DFT results

compound	space group	case	theory	remark	result
gaseous GeCl2(OtBu)	-	name: (tert-butoxo)dichlorogermanium	B2GP-PLYP-D3(BJ)//ωB97X-D3(BJ)	not checked against measurements	vertical ionization energy 8.77 eV; vertical electron affinity 2.34 eV; adiabatic electron affinity 3.38 eV; anion vertical detachment energy 4.23 eV
hydroxylated monoclinic HfO₂(1̄11) surface (2.3 terminal OH/nm², 2.3 bridging OH/nm²)	-	C atom (in C9H24HfN3O3; bonded to 3 H and N; one of 3 alike) of the adsorbed product of the step O-Hf(NEtMe)3* + O3 → O-Hf(NEtMe)2(NMeCHMe-OOOH)* (earlier: Hf(NEtMe)4 binds at O-H and loses NEtMe as HNEtMe), θ = 0.76 nm⁻²	PBEsol ΔSCF on r2SCAN+rVV10 geometries	its lab check passed, but had no case like this; the product may have lower forms	core-level C 1s binding energy (from the vacuum level of the adsorbate-free surface, calibrated to one measured line) 290.76 eV
wurtzite AlN co-doped with Ga (8.33% of cation sites) and Lu (8.33% of cation sites)	-	zero external stress, random alloy modelled by one Al₄₀Ga₄Lu₄N₄₈ SQS	r2SCAN+rVV10	this method missed its lab check	optical permittivity perpendicular to c 4.53; optical permittivity along c 4.69
amorphous In-Ga oxide (In:Ga = 1:1)	-	O atom (neighbours In at 2.06 Å (which has 5 O), In at 2.08 Å (6 O), In at 2.14 Å (6 O)), defect-free, quenched sample 4, 1 eV broadening, energy scale calibrated to ZnO's measured peak	r2SCAN with half a core hole	not checked against measurements; a learned potential made the glass	peak cross-section of the O K-edge absorption (1st of 4 peaks) 1.15 Mb; peak cross-section of the O K-edge absorption (2nd of 4 peaks) 0.92 Mb; peak cross-section of the O K-edge absorption (3rd of 4 peaks) 1.00 Mb; peak cross-section of the O K-edge absorption (4th of 4 peaks) 0.45 Mb
amorphous In-Ga-Zn oxide (In:Ga:Zn = 10:1:1)	-	H atom (neighbours In at 1.93 Å (which has 4 O), In at 1.97 Å (4 O); nearest O at 2.88 and 2.90 Å) at an O vacancy holding two H (charge +2; as one H on metal and a hydroxyl; the missing O was bonded to 3 In and 1 Zn; nearest metals In at 1.9 Å, In at 2.3 Å, Zn at 2.6 Å, In at 2.8 Å and In at 3.4 Å)	HSE06 on r2SCAN geometries	such values missed their lab check, which had only other elements; a learned potential made the glass	quadrupole coupling C_Q of ²H 0.053 MHz; field-gradient asymmetry η 0.15
clean (111) surface of copper	-	reaction Zr(NMe2)4 → Zr(NMe2)3* + NMe2* (Zr(NMe2)4 = tetrakis(dimethylamido)zirconium) at a full inhibitor layer of butanethiol (bound by BuSH → C4H9S* + ½ H2; 6.1 per nm²), less one molecule per cell,, in-plane cell area 1.48 nm²	optB88-vdW//r2SCAN+rVV10	not checked against measurements; a higher saddle may lie on the way; a surface atom is drawn up, over an unknown barrier; an unconfirmed saddle	transition-state energy (relative to the separated reactants) 2.57 eV; activation barrier (from the adsorbed state) 3.48 eV; shift of the transition-state energy by the inhibitor (inhibited less uninhibited surface, each at its best site) 3.65 eV
gaseous Nb(OEt)	-	name: ethoxoniobium	ωB97X-D3(BJ)	-	Nb-O distance 1.895 Å
amorphous InGaZnO_x (In/Ga/Zn molar ratio 2/1/1)	-	O atom (bonded to 2 In, 1 Ga and 1 Zn at 1.86 to 2.53 Å), sample 6, generated by quenching, no defect introduced	r2SCAN with semicore states	such values missed their lab check; a learned potential made the glass	quadrupole coupling C_Q of ¹⁷O -2.42 MHz
outward diffusion of N at the Ir(111) surface	-	the most weakly bound atom of an adsorbed layer of 5.2 N atoms/nm² (3 per cell), with the others left on the surface, from its most stable site up to 2.15 Å deep to that on the surface	BEEF-vdW + harmonic transition-state theory on rescaled rev-vdW-DF2 geometries and vibrations	not checked against measurements	log10 of the rate constant in s⁻¹ (200 °C) 8.1; log10 of the rate constant in s⁻¹ (300 °C) 9.0; log10 of the rate constant in s⁻¹ (400 °C) 9.6
[Ru(H₂PO₄)₂(H₂O)₄]+ in aqueous media	-	octahedral, doublet, ligand bound by 2 phosphoryl O, protonated at phosphoryl O ×4; ligand, in any protonation state: phosphate	B3LYP-D4/C-PCM with no outer waters	-	O-H bond length of the most positive H 0.974 Å; zero-point energy 476.7 kJ/mol; coordination number of Ru 6
the gas-phase silylation Ni(tmeda)Cl2 + Si2H6 → Ni(tmeda)(SiH3)Cl + SiH3Cl	-	tmeda: tetramethylethylenediamine	PW6B95-D3(BJ)//ωB97X-D3(BJ)	not checked against measurements	activation enthalpy at 298 K (from separated reactants, triplet path) 95.4 kJ/mol
pristine platinum (111) surface	-	one impact of a neutral 6.8 eV Xe atom, projectile launched 30° from the normal, aimed to miss one top-layer platinum atom by 1.38 Å and another by 1.12 Å, 0 K substrate, depths taken from the highest host atom, negative above it	r2SCAN molecular dynamics	one trajectory, not a mean	kinetic energy of the projectile (at 123.2 fs) 2.56 eV; kinetic energy of the projectile (at 153.2 fs) 2.93 eV; kinetic energy of the projectile (at 212.2 fs) 3.43 eV; kinetic energy of the projectile (at 241.1 fs) 3.42 eV; kinetic energy of the projectile (at 270.2 fs) 3.38 eV; kinetic energy of the projectile (at 328.8 fs) 3.31 eV
gaseous CF2Br2	-	name: dibromodifluoromethane	ωB97M-V//ωB97X-D3(BJ)	not checked against measurements	adiabatic electron affinity 1.15 eV; anion vertical detachment energy 3.01 eV
4H-SiC	P63mc	interstitial Co, net spin 2 μB at charge +1 and 1 μB at charge 0, in a metastable form at charge 0	HSE06 hybrid DFT	one charge is never the lowest (negative U); a lower electronic state was found; such energies were too low in their lab check	vertical photoionization energy (electron release from charge 0) 1.81 eV; vertical emission energy if radiative (hole capture at charge 0) 1.33 eV
amorphous Ga-Zn mixed oxide with a molar Ga-to-Zn ratio of 1:1	-	Ga atom (bonded to 4 O; 2.63 Å from the defect) at interstitial H (charge +1; as a hydroxyl; nearest metals Ga at 2.3 Å, Zn at 2.3 Å, Ga at 2.4 Å, Ga at 2.6 Å and Zn at 2.8 Å)	HSE06 on r2SCAN geometries	such values missed their lab check; a learned potential made the glass	quadrupole coupling C_Q of ⁷¹Ga -17.1 MHz
P21/c monoclinic ZrO₂ with 12.5% Gd and 6.25% Ge cation-site substitution and 3.12% compensating O-site vacancies	-	zero external stress, random alloy modelled by one Zr₂₆Gd₄Ge₂O₆₂ SQS	r2SCAN meta-GGA	-	mean static permittivity (at fixed strain) 19.6; lowest principal static permittivity (at fixed strain) 17.1; middle principal static permittivity (at fixed strain) 20.1; highest principal static permittivity (at fixed strain) 21.8